Calculated properties

r2SCAN meta-GGA predicts that BiMg14Sb [No. 187] has an electrons per atom (filled shells, Sb 5p) of 4.7 and a band centre from the Fermi level (filled shells, Sb 5p) of -3.43 eV.

r2SCAN meta-GGA predicts that MoTaLa2N5 [No. 4] has an electrons per atom (filled shells, La 5d) of 1.4, a band centre from the Fermi level (filled shells, La 5d) of -4.09 eV, an electrons per atom (filled shells, La 4f) of 0.2, a band centre from the Fermi level (filled shells, La 4f) of -3.05 eV, an electrons per atom (filled shells, Ta 5d) of 2.8 and a band centre from the Fermi level (filled shells, Ta 5d) of -4.60 eV.

r²SCAN+rVV10 gives ordered LiMg0.5Hg0.5I3 [No. 146] an electrons per atom (filled shells, Hg 5d) of 10, a band centre from the valence band top (filled shells, Hg 5d) of -6.44 eV, an electrons per atom (filled shells, I 5p) of 5.6 and a band centre from the valence band top (filled shells, I 5p) of -1.53 eV.

r2SCAN meta-GGA predicts that AlGaAu [No. 131] has an electrons per atom (filled shells, Al 3p) of 2.1 and a band centre from the Fermi level (filled shells, Al 3p) of -3.99 eV.